Simulation summary

compound; space group; theory; remark; result
hexagonal AsBeLi; P63/mmc; PBEsol; -; "directionally averaged hole effective mass (harmonic mean) 0.372 mₑ; modulus of rigidity (Hill average) 39.03 GPa; Hill Young's modulus E_H 93.41 GPa; elastic stiffness constant C11 192.6 GPa; elastic stiffness constant C12 50.03 GPa"
orthorhombic AlCl2InO2; Pmm2; rVV10; -; "directionally averaged hole effective mass (harmonic mean) 1.537 mₑ; modulus of rigidity (Hill average) 27.12 GPa; Hill Young's modulus E_H 67.27 GPa; Poisson's ratio (Hill) 0.240"
cubic CGaLi; F-43m; PBEsol; -; "directionally averaged hole effective mass (harmonic mean) 0.279 mₑ; modulus of rigidity (Hill average) 125.2 GPa; Hill Young's modulus E_H 283.6 GPa; elastic stiffness constant C11 339.8 GPa; elastic stiffness constant C12 23.17 GPa"
tetragonal AlGaSe5; I-4; r²SCAN+D3(BJ)-ATM; doubtful; directionally averaged hole effective mass (harmonic mean) 0.663 mₑ